We ran r2SCAN on V6AgNi (space group No. 200) and found that its volume per atom is 13.3 Å³/atom.
When L21 TaFe2Al (under biaxial strain of +1.6% in the (110) plane) is calculated with PBEsol, the volume per atom is 12.8 Å³/atom.
We ran optB88-vdW on TiGeSi2O8 (space group No. 71) (under biaxial strain of +1.6% in the (001) plane) and found that its volume per atom is 9.4 Å³/atom.
We ran AM05 on GaAl2BN4 (space group No. 82) (under biaxial strain of -1% in the (001) plane) and found that its volume per atom is 9.3 Å³/atom.
When PbGaAlSe4 (space group No. 125) is calculated with B3LYP, the volume per atom is 28.6 Å³/atom.
When ZnAl4As4Se (space group No. 160) is calculated with HSE06, the volume per atom is 23.0 Å³/atom.
When AuRhS2 (space group No. 166) is calculated with PBEsol, the volume per atom is 18.5 Å³/atom.
When PtSeSO8 (space group Cm) (-0.8% biaxial strain in the (010) plane) is calculated with PET-OMat-S+D3(BJ) (machine-learned potential), the volume per atom is 14.0 Å³/atom.
When Ta2GaC (space group No. 160) is calculated with MACE-MPA-0 (machine-learned potential), the volume per atom is 14.4 Å³/atom.
We ran r2SCAN on L12 NiPt3 and found that its volume per atom is 14.3 Å³/atom.
We ran HISS on ordered MgS0.8Se0.2 (space group No. 139) and found that its volume per atom is 18.0 Å³/atom.
We ran PBEsol on CsLiMgO2 (space group C2/m) and found that its volume per atom is 15.0 Å³/atom.